crystal, space group, case, method, remark, result
"hydroxylated monoclinic HfO2(-111), with 2.3 terminal OH and 2.3 bridging OH per nm²", -, "gain peak (mostly the wag of CH2 bonded to C and Zn) in the infrared difference spectrum (after less before, reacting groups only, field normal to the surface, 20 cm-1 line width) of the step O-H* + ZnEt2 → O-ZnEt* + C2H6, 1.3 nm² cell", r2SCAN+rVV10, such values missed their lab check in r2SCAN+rVV10; the product may have lower forms, harmonic wavenumber 1180 cm-1
"a-InGaZnO₄ (low density, 5.53 g/cc)", -, "O atom (bonded to 2 Ga and 1 Zn; 3.71 Å from the defect) at interstitial H (charge +1; as a hydroxyl; nearest metals In at 2.5 Å, Zn at 2.6 Å, In at 2.6 Å, Zn at 2.7 Å and Ga at 2.9 Å)", r²SCAN, such values missed their lab check; a learned potential made the glass; includes a lasting rearrangement of the glass, quadrupole coupling C_Q of ¹⁷O 4.84 MHz; field-gradient asymmetry η 0.32
β-Si₃N₄(0001) with surface group densities of 6.0 nm⁻² (OH) and 6.0 nm⁻² (NH), -, "bis(ethylcyclopentadienyl)ruthenium adsorbed on a full inhibitor layer of bis(dimethylamino)dimethylsilane (bound by SiMe2(NMe2)2 + H* → SiC4H12N* + C2H7N; 2.0 per nm²), 1.50 nm² cell, gas at 10 Pa", transition-state theory on r2SCAN+rVV10, not checked against measurements; the slab has a lower form; with estimated vibrations, "log10 of the equilibrium fractional coverage by the intact molecule, ignoring reactions (250 °C) -9.5"
gas-phase dissociative electron attachment e⁻ + HfCl4(SMe2) → HfCl3(SMe2) + Cl⁻, -, -, r2SCAN-D4//ωB97X-D3(BJ), not checked against measurements, thermochemical threshold energy at 0 K 1.53 eV
CuAl2, I4/mcm, "randomly placed Cu atoms on Al sites, 2.9 per 100 lattice sites, or 4% of the Al sites", GGA-PBEsol, -, "root-mean-square displacement of the atoms from their lattice sites 0.05 Å; largest principal strain against the perfect crystal at equal volume (in any cell, uncertain by up to 2 points) 1.2 %"
splitting of SiH₃SiH₂* into co-products SiH₃* and SiH₂* on the (111) face of copper, -, -, r2SCAN+rVV10//rev-vdW-DF2, the same calculation in rev-vdW-DF2 missed its lab check, activation barrier from the adsorbed reactant 0.19 eV
amorphous SiO₂ on an amorphous InGaZnO₄ substrate (structural model 2), -, In atom (bonded to 5 O at 2.04 to 2.47 Å and 1 F at 2.19 Å; bonded to the added F; at the interface) at an O vacancy with added 2 F (charge 0; 2.0 Å into the amorphous InGaZnO4 from the interface) in a stack, r2SCAN ΔSCF on HSE06 geometries, atoms' shifts narrowly missed their lab check; one small model of the interface, core-level In 3d binding-energy shift (relative to the same atom without the defect) 0.48 eV
diamond cubic elemental silicon, -, "Cdᵢ defect, net spin 1 μB at charge +1 and 0 μB at charge 0, in a metastable form at charge 0", HSE06, one charge is never the lowest (negative U), mass-weighted displacement ΔQ between the charge states (+1/0) 0.25 amu^½ Å; largest displacement of an atom between the charge states (+1/0) 0.01 Å
amorphous W₆₄B₂₀N₁₆ with one W atom replaced by Mo, -, mean over sites, RPBE on r2SCAN geometries, not checked against measurements; a learned potential made the glass, substitution energy (against bulk Mo and bulk W) -0.23 eV
α-cristobalite SiO₂(101) with 4.9 F atoms per nm², -, "etch step (*O)SiF3 + H(g) → *O• + SiHF3(g) (H• breaking the last Si-O back bond, from the Si side; once the site has reacted with 2 HF), 1.63 nm² cell", r2SCAN+rVV10, this method missed its lab check on barriers; semilocal DFT tends to lower or remove radicals' barriers, "activation barrier (from the adsorbed state) 2.02 eV; transition-state energy (relative to the separated reactants) 1.99 eV; reverse barrier (from the adsorbed products) 0.42 eV; overall barrier (largest rise from any state to a later one, desorption included) 2.04 eV"
clean RuAl(110) slab, -, "surface Ru atom (bonded to 6 Al and 4 Ru, and to Cl of the adsorbate; level with the adsorbate-free surface's top heavy atom) beside intact adsorbed WOCl4, coverage 1.00 per nm²", PBEsol ΔSCF on r2SCAN+rVV10 geometries, "its lab check passed, but had no case like this; its calibration, in a metal, may not carry over; at best metastable, as a reacted form is lower", "core-level Ru 3d5/2 binding energy (from the Fermi level, calibrated to one measured line) 278.60 eV"
Ru, P63/mmc, "free-standing 0.43 nm thick (0001) film, 2 atomic layers, 300 K, current along [1-100]", PBEsol + non-self-consistent spin-orbit coupling on rescaled r2SCAN geometries, not checked against measurements, ballistic conductance per width (Fermi level shifted by -0.2 eV) 9.66 G₀/nm; ballistic conductance per width (Fermi level shifted by -0.1 eV) 9.40 G₀/nm; ballistic conductance per width (Fermi level shifted by +0.1 eV) 9.08 G₀/nm; ballistic conductance per width (Fermi level shifted by +0.2 eV) 11.6 G₀/nm